When substitutional aluminum complexed with a nickel interstitial (Al_Si–Ni_i) in elemental silicon-I (charge 0, spin 1/2, about Cs symmetry, nucleus: Si with 4 Si at 2.34 to 2.36 Å, 4.51 Å from the atom with the most spin, mean of 2 alike) is calculated with PBEsol on HSE06 geometries, the net spin within the atom's Voronoi cell is 0.019 electrons.